1. aluminium arsenide in F-43m, stretched along [111] with all other stress components relaxed to a constant 2 GPa hydrostatic tension, stress and strain in excess of their hydrostatic values: r2SCAN Al-As bond length (most elongated bond of this type) under a tensile strain of 0% 2.480 angstrom, Al-As bond length (most elongated bond of this type) under a tensile strain of 1% 2.496 angstrom, Al-As bond length (most elongated bond of this type) under a tensile strain of 2.5% 2.520 angstrom, Al-As bond length (most elongated bond of this type) under a tensile strain of 5% 2.566 angstrom, Al-As bond length (most elongated bond of this type) under a tensile strain of 7.5% 2.620 angstrom, Al-As bond length (most elongated bond of this type) under a tensile strain of 10% 2.682 angstrom